Simulation summary

| compound | space group | system | method | result |
|---|---|---|---|---|
| Ba6VO8 | Fm-3m, no. 225 | - | HSE | calculated E_g 2.38 eV |
| Hf3ZrC4 | Pm-3m, no. 221 | - | r²SCAN | D_calc 11.09 g/cm3; ΔE vs. competing phases 3 meV atom⁻¹; cohesive energy (E_coh) 8.00 eV/atom; DOS at the Fermi level 0.12 per eV per atom |
| MnRh3 | Pm-3m | - | r2SCAN+rVV10 | D_calc 11.13 g/cm3; ΔE vs. competing phases 7 meV atom⁻¹; cohesive energy (E_coh) 5.45 eV/atom; DOS at the Fermi level 1.00 per eV per atom |
| CuPt2S4 | P2/m, no. 10 | neutral Cu vacancy (VCu) | r²SCAN | vacancy-induced change in total magnetic moment 0.00 μ_B |